Simulation summary

| Crystal | Symmetry | System | Method | Remark | Result |
|---|---|---|---|---|---|
| amorphous Ga-Zn-O with Ga:Zn = 1:5 | - | O atom (neighbours Ga at 1.84 Å (which has 3 O), Zn at 1.98 Å (4 O), Zn at 2.01 Å (4 O), Zn at 2.26 Å (5 O); 2.86 Å from the defect) at an O vacancy (charge 0; the missing O was bonded to 2 Ga and 1 Zn; nearest metals Ga at 1.4 Å, Ga at 1.6 Å, Zn at 1.7 Å, Zn at 3.3 Å and Zn at 3.4 Å) | r2SCAN | not checked against measurements; a learned potential made the glass; with the core hole its sign may differ | O 1s BE shift (initial state only) vs. mean O BE of the defect-free film -0.09 eV; change in the atom's initial-state O 1s binding energy on introducing the defect -0.14 eV |
| polar Pca2₁ phase of Hf₀.₅Zr₀.₅O₂ with 6.25 cat.% Sc and compensating vacancies on 1.56% of O sites | - | uniform cation-plane-crossing switching path through Pbcm (oxygen crosses), (001) film, ε_biax = +3%, one quasirandom Hf₁₅Zr₁₅Sc₂O₆₃ cell | r²SCAN+rVV10 | - | saddle-point volume per cation site 33.77 Å3; calculated bandgap (at the transition state) 3.46 eV |
| gaseous Ge(NH2)2 | - | name: diamidogermanium | binary-encounter-Bethe (BEB) theory on Hartree-Fock orbitals with an ωB97M-V threshold | not checked against measurements; its ionization threshold is unsure | Maxwell-averaged electron ionisation rate coefficient ⟨σv⟩ at Te = 2 eV 3.7e-16 m³/s; Maxwell-averaged electron ionisation rate coefficient ⟨σv⟩ at Te = 3 eV 2.6e-15 m³/s; Maxwell-averaged electron ionisation rate coefficient ⟨σv⟩ at Te = 5 eV 1.5e-14 m³/s; Maxwell-averaged electron ionisation rate coefficient ⟨σv⟩ at Te = 10 eV 6.7e-14 m³/s |
| otherwise H-terminated 4H-SiC(0001) with bilayer steps | - | reaction CH3* → CH2* + H* (decomposition of an adsorbed fragment; the group's H moves to a surface C atom that is two bonds from its site) at two neighbouring atoms of a step's edge (C-CH3 and bare C), surface cell area 2.62 nm² | rev-vdW-DF2//r²SCAN+rVV10 | not checked against measurements | energy change of the reaction -0.24 eV |
| reaction GeH₂(py)(g) + e⁻ → GeH₂⁻(g) + C5H5N(g) | - | py: pyridine | PBE0-D3(BJ)//ωB97X-D3(BJ) | not checked against measurements | thermochemical threshold Eth(0 K) -0.04 eV |
| clean (0001) surface of ruthenium | - | reaction CoCp2 → Co(C5H5)* + C5H5* (CoCp2 = bis(cyclopentadienyl)cobalt), 1.01 nm² surface unit cell | RPBE//r²SCAN+rVV10 | r2SCAN+rVV10 missed its lab check on barriers; a higher saddle may lie on the way; an unconfirmed saddle | activation barrier from the adsorbed state 0.40 eV; ETS relative to the separated reactants 0.43 eV |
| Au substituting for Si at the Σ7 (321)[-111] symmetric tilt grain boundary in diamond-cubic Si | - | substituting on the most compressed Si site, charge 0, one solute atom per 1.66 nm² | r2SCAN | not checked against measurements | segregation energy relative to a substitutional site in bulk Si (negative = favorable segregation) -0.52 eV |
| F_O in amorphous In-Zn oxide (In:Zn = 5:1) | - | at an O site originally bonded to Zn at 2.04 Å, In at 2.27 Å, In at 2.32 Å, In at 2.43 Å, In at 2.53 Å, Fermi level at the conduction band minimum, against ½F2 and ½O2 | r2SCAN | a learned potential made the glass; not checked against measurements; one site in one model; in a larger cell the conduction band may take its electrons | energy of formation for charge state -1 0.76 eV |
| BN | F-43m | W on B's site, charge +1, 2 unpaired electrons | PBEsol | from a small supercell, whose images affect the defect strongly | W self-force constant (same in all directions) 40.5 eV/Å² |
| OH-terminated amorphous SiO₂ (4.1 OH nm⁻²) | - | (cyclopentadienyl)tris(dimethylamido)hafnium adsorbed on a full inhibitor layer of butylphosphonic acid (bound by BuPO3H2 + OH* → PC4H10O3* + H2O; 3.4 per nm²), 1.45 nm² surface unit cell | r²SCAN+rVV10 | not checked against measurements; one patch of a glass that a learned potential made; the slab has a lower form | ΔE_ads for the molecularly adsorbed state (negative = stable) -0.81 eV |
| aqueous-phase attack of the OH⁻ ion that cleaves the Si–N bond of Si(NHSiH₃)(NH₂)₂-NH₂ (a cluster representing silicon nitride) | - | plus 3 explicit H2O, etchant conc. 1 M, proceeding associatively | ωB97M-V/C-PCM//B3LYP-D4 | this method missed its lab check; in ωB97M-V/SMD it lies below a neighboring minimum, so is no barrier from that side | ΔG‡ for Si-N bond cleavage via TS3 measured from the separated reactants at 25 °C 24.2 kJ/mol |
| pair of neutral Li and Kr atoms in vacuum | - | Φ = V/VC, with VC the bare-nucleus Coulomb repulsion, lowest electronic state found | scalar-relativistic r²SCAN | not checked against measurements | screening function at r = 0.35 Å 0.152; screening function at r = 0.4 Å 0.129; screening function at r = 0.45 Å 0.108; screening function at r = 0.5 Å 0.0903; screening function at r = 0.6 Å 0.0638; screening function at r = 0.7 Å 0.0469 |
| *SiClI₃ → *SiClI₂ + *I on the Co/Si-terminated CoSi(100) facet | - | - | RPBE//rev-vdW-DF2 | - | transition-state level on the energy profile, with the gas-phase reactant as zero -1.21 eV |
| Zr(NMe2)4 adsorbed on bare rutile SnO2(110) | - | coverage 0.78 × 10¹⁴ cm⁻², molecular state | r²SCAN+rVV10 | the gap nearly closes, so it's sensitive to the cell and method | net QTAIM charge of the adsorbate 0.99 e; E_vac(after adsorption) − E_vac(before adsorption) -2.68 eV; size of the Hirshfeld-partitioned spin moment on the adsorbed species 0.97 Bohr magnetons |
| Si-O bond breaking by HF(aq) in a cluster model of HSQ (SiH₃-OSiH₃) | - | plus 3 explicit H2O, etchant conc. 1 M, proceeding associatively | ωB97M-V/SMD//B3LYP-D4 | this method missed its lab check | electronic energy of the pre-reaction complex with respect to the separated reactants -12.8 kJ/mol; electronic energy of the first transition state (Si–F bond formation with 2 hydrogen transfers) with respect to the isolated reactants -1.6 kJ/mol; electronic energy of formation of the first intermediate (adduct) from the isolated reactants -6.0 kJ/mol; electronic energy of the second saddle point (2 H transferred) relative to the separated-reactant asymptote -4.1 kJ/mol; E_elec rel. to isolated reactants (2nd intermediate, adduct) -26.3 kJ/mol; E_elec(PC) rel. to isolated reactants -30.0 kJ/mol |
| amorphous InGaZnO4 (cooled at 270 K/ps) | - | In atom (neighbours O at 2.03, 2.13, 2.14, 2.14 and 2.59 Å; nearest metal In at 3.15 Å; 5.29 Å from the defect) at an O vacancy holding one H (charge 0; as H on metal; the missing O was bonded to 2 In, 1 Ga and 1 Zn; nearest metals Ga at 1.8 Å, Zn at 1.8 Å, In at 2.3 Å, In at 3.5 Å and In at 3.6 Å) | r2SCAN | not checked against measurements; a learned potential made the glass; this method's Ga and In couplings were 30 to 70% too small in two measured radicals; the isotropic part lacks core polarization; this form is never the stable one in HSE06 | isotropic hyperfine constant A_iso of ¹¹⁵In 281 MHz; A_min(¹¹⁵In) (hyperfine principal value of smallest magnitude) 261 MHz; second-strongest principal hyperfine coupling to the indium-115 nucleus 265 MHz; A_max(¹¹⁵In) (hyperfine principal value of largest magnitude) 316 MHz |
| alpha-GaN | - | N–N complex (Nᵢ–Nᵢ), charge +1, spin 1/2, about C1 symmetry, nucleus: Ga with 4 N at 1.93 to 1.94 Å, 2.72 Å from the atom with the most spin | HSE06 | the isotropic part lacks core polarization | ⁶⁹Ga principal hyperfine coupling constant (smallest in magnitude) 49.0 MHz; gallium-69 hyperfine parameter along the principal axis of second-strongest coupling 49.7 MHz; principal value of A(⁶⁹Ga) with the greatest magnitude 60.6 MHz |
| gas-phase dissociative electron attachment e⁻ + InCl(NEtMe) → InCl + NEtMe⁻ | - | - | PBE0-D3(BJ)//ωB97X-D3(BJ) | not checked against measurements | thermochemical threshold Eth(0 K) 0.03 eV |
| zinc-blende Ge₀.₅Si₀.₅ | - | substitutional Rh impurity at the Ge site (Rh_Ge) | G₀W₀@r²SCAN + r²SCAN relaxation energies | less sure for a partly filled d or f shell; not converged with the cell's size; not checked against measurements | charge-state transition level (1+/0) referenced to the VBM 0.40 eV; charge-state transition level (0/1-) referenced to the VBM 0.86 eV |
| F substituting for one Si atom in the outermost atomic layer of Si-terminated CoSi₂(111) | - | - | BEEF-vdW on rescaled rev-vdW-DF2 geometries | the same calculation in rev-vdW-DF2 missed its lab check on pure metals; the thin clean slab is slightly more stable with its upper planes slid | reaction energy for substituting F for Si, consuming HF(g) and yielding ½ H₂(g) and Si(s) 1.14 eV; impurity segregation energy, E(this site) − E(same site type 6.1 Å deep) -1.63 eV |
| polar orthorhombic (Pca21) HfO2 with uncompensated vacancies on 1.56% of the O sites | - | (111) film at 0% biaxial strain, Hf32O63 cell, single domain, axis 1 the long one and 3 along the polarization as counted from fluorite | PBEsol | not checked against measurements | elastic tensor component C11 392 GPa; elastic tensor component C22 392 GPa; elastic tensor component C33 375 GPa; elastic tensor component C23 128 GPa; elastic tensor component C13 119 GPa; elastic tensor component C12 155 GPa |
| the intermediate in the aqueous cleavage of the Si-C bond of Si(OH)3-CH2NH2 (a cluster model of a low-k film, as made or after a plasma) by HF2⁻ | - | 3 further explicit waters, etchant at 1 mol/L, associative path; at this point: adduct | ωB97M-V/SMD//B3LYP-D4 | - | Wiberg bond order between the central Si and the leaving C 0.69; charge of the central Si in Knizia's intrinsic atomic orbital scheme 1.82 e; leaving-carbon IAO charge -0.59 e; Si-F WBO (newly formed bond) 0.41 |
| amorphous Ga-Zn oxide (Ga:Zn = 5:1) | - | Ga atom (bonded to 5 O at 1.84 to 2.11 Å), defect-free, quenched sample 1 | r²SCAN with semicore states | such values missed their lab check; a learned potential made the glass | C_Q (e²qQ/h) of ⁷¹Ga 14.3 MHz |
| CH₂NC* dissociation into CH₂* and CN* on Mo(110) | - | - | harmonic transition-state theory on optB88-vdW//rev-vdW-DF2 | the same calculation in rev-vdW-DF2 missed its lab check on barriers | log10 of the forward rate coefficient in s⁻¹ at 200 °C 6.8; log10 of the forward rate coefficient in s⁻¹ at 300 °C 7.9; log10 of the forward rate coefficient in s⁻¹ at 400 °C 8.7; log10(k_rev/s⁻¹) at 300 °C, per site at unit coverages -4.0 |
| diamond-cubic Ge | - | C–O complex (C_Ge–Oᵢ), at the experimental lattice parameters, charge state 0 | r2SCAN | such values missed their lab check; one k-point can split like atoms by about 0.3 eV | initial-state Ge 2p BE shift vs. pristine bulk (one atom at 3.5 Å from the defect center, lower-valued of 2 distinct environments there) -0.02 eV; initial-state ΔEB(Ge 2p) w.r.t. perfect crystal (one atom at r = 3.5 Å from defect center, higher-valued of 2 site types at this r) 0.09 eV; Ge 2p core-electron binding energy shift ΔCEBE referenced to defect-free bulk (initial-state model, mean of 2 atoms at a distance of 3.9 Å from the defect centre) -0.21 eV; Ge 2p core-electron binding energy shift ΔCEBE referenced to defect-free bulk (initial-state model, mean of 2 atoms at a distance of 4.6 Å from the defect centre) 0.02 eV; initial-state Ge 2p core-level binding energy shift relative to the pristine crystal for an atom 5.1 Å from the defect center -0.06 eV; Ge 2p core-electron binding energy shift ΔCEBE referenced to defect-free bulk (initial-state model, mean of 2 atoms at a distance of 6.1 Å from the defect centre) -0.11 eV |
| m-ZrO₂ | - | H at an interstitial site (Hᵢ), charge +1, C1 symmetry, local vibrational mode: the highest of 2, mainly a stretch of O-H | RPBE at r²SCAN's lattice | - | harmonic wavenumber ν̃ 3447 cm⁻¹ |
| gas-phase reaction TaCl₅ + N₂H₄ → Ta(NH₂NH)Cl₄ + HCl | - | - | ωB97M-V//ωB97X-D3(BJ) | this method missed its lab check on activation energies | relative enthalpy ΔH of the singlet TS in step 2 of 2 at 298 K (separated reactants as zero) -28.9 kJ/mol |
| a 5-atom Ni cluster on Cu(100) | - | unreacted with the surface | r²SCAN+rVV10 | this method missed its lab check | energy of the heaped or upright form less the flat-lying form 0.03 eV |
| gaseous In(dmae) | - | name: (2-dimethylaminoethoxo)indium | CCSD(T)//ωB97X-D3(BJ) | not checked against measurements | IP_vert 7.87 eV; adiabatic IE 7.62 eV |
| *AlHI₂ → *AlI₂ + *H on the Al/Ir-terminated IrAl(110) facet | - | - | r²SCAN+rVV10//rev-vdW-DF2 | the same calculation in rev-vdW-DF2 missed its lab check; a bond is so stretched that an adsorbate may be little more than its pieces | forward barrier Ea,fwd, referenced to the adsorbed reactant 0.20 eV |
| w-Al₀.₇₅Sc₀.₂₅N(0001) capacitor (Ni(111) electrodes, shorted, V = 0) | - | 8 cation layers thick, ordered alloy with minority cations in zigzag chains, fcc Ni strained to match the film, abrupt interfaces, single domain | r²SCAN+rVV10 | this method missed its lab check; includes any change in the interface's bonding | change in electron barrier height on polarisation reversal (pointing away from the electrode minus towards it) -0.28 eV; n-type SBH difference between polarization states (away from minus toward the electrode, scaled to large film thickness) -0.28 eV; effective charge-screening length l_eff -0.011 Å |
| SiCl₄ on GaAs(110) where each outermost Ga holds one OH and each outermost As holds one H | - | coverage 0.74 × 10¹⁴ cm⁻², molecular state | r²SCAN+rVV10 | the surface is metastable, as it has a lower form; at best metastable, as a reacted form is lower in r2SCAN+rVV10 | net QTAIM charge of the adsorbate 0.01 e; E_vac(after adsorption) − E_vac(before adsorption) 0.55 eV |